DFT results

At the r2SCAN level, Ca3MnS4 (R-3m) shows a ρ of 2.92 g/cc, an energy above the convex hull of competing phases of 42 meV/atom and an E_coh of 4.75 eV/atom. According to r²SCAN+U linear response, CaDyV₂O₆ (P1, no. 1) (transition: Curie) has a mean-field Curie temperature from linear-response theory of 185 K and a linear-response magnon bandwidth W of 181 meV. At the PBEsol level, KHgBO₃ (P2₁/m, no. 11) shows a cell volume per atom of 15.6 A^3/atom. According to vdW-DF-cx, lutetium oxyfluoride (LuOF) (P4/nmm, no. 129) has a cell volume per atom of 10.9 A^3/atom. At the r2SCAN level, Pb(SeO3)2 (P21/c) shows a ρ of 5.26 g/cc, an energy above the convex hull of competing phases of 94 meV/atom and an E_coh of 3.61 eV/atom. In the lab, Pb(SeO3)2 (monoclinic) shows a density of 5.461 g/cm³ (X-ray diffraction). At the r2SCAN level, Nb₃Sb₂Te₅ (I4̄3m, no. 217) shows a cell volume per atom of 24.2 A^3/atom. According to HSE06, AlSeCl (Pnma, no. 62) has a theoretical direct gap Eg^dir of 4.74 eV. According to PBE, Li₂Pt (P6/mmm, no. 191) has a magnetization M of 0.00 Bohr magnetons per atom. According to HSE06, KBiF6 (P-31c) has a theoretical VBM–CBM gap of 5.56 eV. At the r²SCAN with independent particles and G0W0's gap, where absorption reaches 1 per μm level, AlGe₂O₅(OH) (Pnma, no. 62) (gap: G0W0, wavelength: 589, thickness: 500) (remark: 0.60 eV above the gap) shows an E(α = 1 μm⁻¹) of 6.02 eV. At the PBE0 level, BiSbF₆ (Cm, no. 8) shows a cell volume per atom of 16.9 A^3/atom. According to r2SCAN, monazite-type calcium sulfate has an E_coh of 5.10 eV/atom. Measurements on CaSO4 (Cmcm) find a cohesive energy of 2887.8 kJ/mol (298 K, standard enthalpy of atomisation). According to r²SCAN+D4, NH₃S₄Cl₂ (P1̄, no. 2) has a formation energy per atom of -0.22 eV/atom. At the r2SCAN level, Zr₅MnGa₃ (P6₃/mcm, no. 193) shows a highest magnetic moment on any atom of 4.20 μB, a saturation magnetic polarisation Js of 0.00 T, an absolute value of the spin polarization at EF of 0.0 % and an energy advantage of parallel spin alignment over the best alternative arrangement of -124 meV per magnetic atom. At the r²SCAN+rVV10 level, NiTeS (P2₁, no. 4) shows a cell volume per atom of 20.0 A^3/atom. According to r2SCAN, Zr₆Co₂₂Al (Fm3̄m, no. 225) has a highest magnetic moment on any atom of 1.93 μB, a saturation magnetic polarisation Js of 0.92 T, an absolute value of the spin polarization at EF of 39 % and an energy advantage of parallel spin alignment over the best alternative arrangement of 119 meV per magnetic atom.